DFT results

PBEsol predicts that Pd5Ge (#12) has a density of states within about 0.4 eV of the Fermi level of 0.753 states/eV per atom.